the reaction cyclo[C(CC)CHCHCHCHCH]* + O* → cyclo[C(CC)CCHCHCHCH]* + OH* on Ru(10-15) by harmonic transition-state theory on RPBE//rev-vdW-DF2 -> log10 of the forward rate constant in site⁻¹ s⁻¹ at 200 °C and unit coverages -3.1, log10 of the forward rate constant in site⁻¹ s⁻¹ at 300 °C and unit coverages -0.3, log10 of the forward rate constant in site⁻¹ s⁻¹ at 400 °C and unit coverages 1.7, 300 °C reverse rate constant per site at unit coverages, log10(k/s⁻¹) 3.5
reaction Ir(Me-amd)(CO)* → Ir(CO)* + Me-amd* on Al/Ir-terminated IrAl(110), Me-amd: N,N'-dimethylacetamidinate by harmonic transition-state theory on r²SCAN+rVV10//rev-vdW-DF2 (remark: the same calculation in rev-vdW-DF2 missed its lab check on barriers) -> log10(kf/s⁻¹) at 200 °C 7.2, log10(kf/s⁻¹) at 300 °C 8.2, log10(kf/s⁻¹) at 400 °C 8.9, 300 °C reverse rate constant per site at unit coverages, log10(k/s⁻¹) 12.1
reaction Ir(MeCp)(chd)* → Ir(cyclo[CH2CHCHCHCHCH])(MeCp)* + H* on Ir(111) precovered with 5.6 NH per nm², 1.61 nm² cell, chd: 1,3-cyclohexadiene by harmonic transition-state theory on optB88-vdW//rev-vdW-DF2 (remark: the same calculation in rev-vdW-DF2 missed its lab check on clean surfaces' barriers; the layer has a lower arrangement that the search missed; the search may have missed a lower arrangement of the layer; may be too fast, as any rise to the separated fragments isn't counted) -> log10(kf/s⁻¹) at 200 °C -0.7, log10(kf/s⁻¹) at 300 °C 1.6, log10(kf/s⁻¹) at 400 °C 3.3, log10(reaction probability per collision from the gas) at 300 °C, site blocking by the layer ignored -6.2
MoO(NH2)Cl4(ad) → MoO(NH2)Cl3(ad) + Cl(ad) on β-Mo2N(001) (Mo/N-terminated) by harmonic transition-state theory on r²SCAN+rVV10//rev-vdW-DF2 (remark: the same calculation in rev-vdW-DF2 missed its lab check on barriers; may include the slab's own magnetism) -> log10(kf/s⁻¹) at 200 °C 9.9, log10(kf/s⁻¹) at 300 °C 10.4, log10(kf/s⁻¹) at 400 °C 10.7
surface reaction SiCl2I* → SiClI* + Cl* on the Si-terminated IrSi(011) surface (axes b < a < c) by harmonic transition-state theory on RPBE//rev-vdW-DF2 -> log10(kf/s⁻¹) at 200 °C 11.3, log10(kf/s⁻¹) at 300 °C 11.5, log10(kf/s⁻¹) at 400 °C 11.7, 300 °C reverse rate constant per site at unit coverages, log10(k/s⁻¹) 4.1
dissociation of adsorbed cyclo[CH2CH2CHCHCH] into adsorbed cyclopentadiene and H on the Si-terminated (110) surface of Mo3Si by harmonic transition-state theory on r²SCAN+rVV10//rev-vdW-DF2 (remark: the same calculation in rev-vdW-DF2 missed its lab check on barriers) -> log10(kf/s⁻¹) at 200 °C 5.3, log10(kf/s⁻¹) at 300 °C 6.5, log10(kf/s⁻¹) at 400 °C 7.3, 300 °C reverse rate constant per site at unit coverages, log10(k/s⁻¹) 8.7
on Mo(111), the step SiH2OC(CH3)(CHC(CH3)(O))(a) → acac(a) + SiH2(a), acac: acetylacetonate by harmonic transition-state theory on rev-vdW-DF2 (remark: this method missed its lab check on barriers; the barrier may be too low, as DFT didn't follow the whole path) -> log10(kf/s⁻¹) at 200 °C 8.3, log10(kf/s⁻¹) at 300 °C 9.2, log10(kf/s⁻¹) at 400 °C 9.7, 300 °C reverse rate constant per site at unit coverages, log10(k/s⁻¹) 4.5
surface reaction CH2CC* + O* ⟶ CHCC* + OH* on the Co(0001) slab by harmonic transition-state theory on optB88-vdW//rev-vdW-DF2 (remark: the same calculation in rev-vdW-DF2 missed its lab check on barriers) -> log10 of the forward rate constant in site⁻¹ s⁻¹ at 200 °C and unit coverages -0.1, log10 of the forward rate constant in site⁻¹ s⁻¹ at 300 °C and unit coverages 2.1, log10 of the forward rate constant in site⁻¹ s⁻¹ at 400 °C and unit coverages 3.7, 300 °C reverse rate constant per site at unit coverages, log10(k/s⁻¹) 6.1
splitting of CH3CH(CH3)NC(CH3)NC(CH3)2O* into co-products CH3CH(CH3)NC(CH3)N* and CH3C(CH3)O* on the (111) face of copper by harmonic transition-state theory on r²SCAN+rVV10//rev-vdW-DF2 (remark: the same calculation in rev-vdW-DF2 missed its lab check on barriers) -> log10(kf/s⁻¹) at 200 °C 5.2, log10(kf/s⁻¹) at 300 °C 6.6, log10(kf/s⁻¹) at 400 °C 7.7, 300 °C reverse rate constant per site at unit coverages, log10(k/s⁻¹) 6.4
MoSi2(112) surface reaction MoOBr* → MoBr* + O* (tetragonal structure, Si-terminated slab, 12.1 at./nm² of preadsorbed O), 1.24 nm² cell by harmonic transition-state theory on optB88-vdW//rev-vdW-DF2 (remark: the same calculation in rev-vdW-DF2 missed its lab check on clean surfaces' barriers; the surface itself rearranges; the layer rearranges into a higher form than its reference, and a lower one may exist; the layer has a lower arrangement that the search missed; the barrier may be too high, as the path starts above the reactants' lowest state; may include a further rebuilding of the surface; may be too fast, as any rise to the separated fragments isn't counted) -> log10(kf/s⁻¹) at 200 °C -13.6, log10(kf/s⁻¹) at 300 °C -9.0, log10(kf/s⁻¹) at 400 °C -5.8
the reaction SiBr2I2* → SiBr2I* + I* on Si-terminated C54-TiSi2(111) by harmonic transition-state theory on RPBE//rev-vdW-DF2 (remark: the reactant is unbound in this method, so this means little) -> log10(kf/s⁻¹) at 200 °C 9.9, log10(kf/s⁻¹) at 300 °C 10.5, log10(kf/s⁻¹) at 400 °C 10.9
reaction Al(C2H5)(acac)* → Al(acac)* + C2H5* on Al/Sc-terminated Al3Sc(111), acac: acetylacetonate by harmonic transition-state theory on rev-vdW-DF2 (remark: this method missed its lab check on barriers) -> log10(kf/s⁻¹) at 200 °C 2.8, log10(kf/s⁻¹) at 300 °C 4.7, log10(kf/s⁻¹) at 400 °C 5.9, 300 °C reverse rate constant per site at unit coverages, log10(k/s⁻¹) 7.5
conversion of cyclo[CH(SiCl2)CHCHCHCH]* to cyclo[CH(SiCl)CHCHCHCH]* + Cl* over PtSi(011) (Si-terminated, axes chosen so that b < a < c) by harmonic transition-state theory on rev-vdW-DF2 (remark: this method missed its lab check on barriers) -> log10(kf/s⁻¹) at 200 °C 8.1, log10(kf/s⁻¹) at 300 °C 9.0, log10(kf/s⁻¹) at 400 °C 9.6, 300 °C reverse rate constant per site at unit coverages, log10(k/s⁻¹) 6.7
the reaction Al(C2H5)Br* → Al(C2H5)* + Br* on Al-terminated Al3Ta(110) by harmonic transition-state theory on rev-vdW-DF2 (remark: this method missed its lab check on barriers; the saddle has no imaginary mode on a rigid slab) -> log10(kf/s⁻¹) at 200 °C 8.5, log10(kf/s⁻¹) at 300 °C 9.2, log10(kf/s⁻¹) at 400 °C 9.8, 300 °C reverse rate constant per site at unit coverages, log10(k/s⁻¹) 12.4
dissociation of adsorbed SiF4 into SiF3* and F* on Si-terminated CoSi2(111) by harmonic transition-state theory on r²SCAN+rVV10//rev-vdW-DF2 (remark: the same calculation in rev-vdW-DF2 missed its lab check on barriers) -> log10(kf/s⁻¹) at 200 °C 0.6, log10(kf/s⁻¹) at 300 °C 2.6, log10(kf/s⁻¹) at 400 °C 4.0, 300 °C reverse rate constant per site at unit coverages, log10(k/s⁻¹) -1.8, log10 of the reaction probability per gas-surface collision at 300 °C -10.3
dissociation of adsorbed HN(CH3)2 into N(CH3)2* and H* on Si-terminated TaSi2(10-12) by harmonic transition-state theory on RPBE//rev-vdW-DF2 -> log10(kf/s⁻¹) at 200 °C 2.5, log10(kf/s⁻¹) at 300 °C 4.3, log10(kf/s⁻¹) at 400 °C 5.6, 300 °C reverse rate constant per site at unit coverages, log10(k/s⁻¹) 3.6, log10 of the reaction probability per gas-surface collision at 300 °C -8.9
reaction CH2C* → CH2* + C* on Si-terminated ZrSi2(021) (axes c < a < b) by harmonic transition-state theory on RPBE//rev-vdW-DF2 -> log10(kf/s⁻¹) at 200 °C -1.6, log10(kf/s⁻¹) at 300 °C 0.9, log10(kf/s⁻¹) at 400 °C 2.7, 300 °C reverse rate constant per site at unit coverages, log10(k/s⁻¹) -2.7
the reaction CH2CHCCHCHCHC* → CHCHCCHCHCHC* + H* on Rh(111) by harmonic transition-state theory on optB88-vdW//rev-vdW-DF2 (remark: the same calculation in rev-vdW-DF2 missed its lab check on barriers) -> log10(kf/s⁻¹) at 200 °C 8.5, log10(kf/s⁻¹) at 300 °C 9.3, log10(kf/s⁻¹) at 400 °C 9.8, 300 °C reverse rate constant per site at unit coverages, log10(k/s⁻¹) 8.0
reaction cyclo[CCHCHCHCH]* → CHCHCHCCH* on Si-terminated MnP-type RhSi(011) (axes b < a < c) by harmonic transition-state theory on RPBE//rev-vdW-DF2 -> log10(kf/s⁻¹) at 200 °C -0.8, log10(kf/s⁻¹) at 300 °C 1.6, log10(kf/s⁻¹) at 400 °C 3.3, base-10 logarithm of the reverse reaction rate constant in s⁻¹ at 300 °C 8.8
dissociation of adsorbed WOI2 into adsorbed WI2 and O on W(110) by harmonic transition-state theory on optB88-vdW//rev-vdW-DF2 (remark: the same calculation in rev-vdW-DF2 missed its lab check on barriers; further bonds break past the saddle) -> log10(kf/s⁻¹) at 200 °C 4.3, log10(kf/s⁻¹) at 300 °C 5.6, log10(kf/s⁻¹) at 400 °C 6.6
the reaction AlH2(CH3CH(CH3)O)* → AlH2* + CH3CH(CH3)O* on Al-terminated Al3Ti(110) by harmonic transition-state theory on rev-vdW-DF2 (remark: this method missed its lab check on barriers) -> log10(kf/s⁻¹) at 200 °C 8.1, log10(kf/s⁻¹) at 300 °C 8.9, log10(kf/s⁻¹) at 400 °C 9.4, 300 °C reverse rate constant per site at unit coverages, log10(k/s⁻¹) 12.0, log10 of the reaction probability per gas-surface collision at 300 °C 0.0
dissociation of adsorbed CH3 into CH2* and H* on Si-terminated NiSi2(111) by harmonic transition-state theory on rev-vdW-DF2 (remark: this method missed its lab check on barriers) -> log10(kf/s⁻¹) at 200 °C -6.0, log10(kf/s⁻¹) at 300 °C -2.8, log10(kf/s⁻¹) at 400 °C -0.5, 300 °C reverse rate constant per site at unit coverages, log10(k/s⁻¹) 5.9
the reaction HN(CH3)2* → N(CH3)2* + H* on Si-terminated Mo5Si3(110) by harmonic transition-state theory on RPBE//rev-vdW-DF2 -> log10(kf/s⁻¹) at 200 °C 7.3, log10(kf/s⁻¹) at 300 °C 8.4, log10(kf/s⁻¹) at 400 °C 9.2, 300 °C reverse rate constant per site at unit coverages, log10(k/s⁻¹) 2.5, log10 of the reaction probability per gas-surface collision at 300 °C -7.8
the reaction Al(CH2CHCH2)Cl2* → AlCl2* + CH2CHCH2* on Al/Ni-terminated NiAl(110) by harmonic transition-state theory on RPBE//rev-vdW-DF2 -> log10(kf/s⁻¹) at 200 °C 7.9, log10(kf/s⁻¹) at 300 °C 8.7, log10(kf/s⁻¹) at 400 °C 9.2, 300 °C reverse rate constant per site at unit coverages, log10(k/s⁻¹) 9.7, log10 of the reaction probability per gas-surface collision at 300 °C -4.9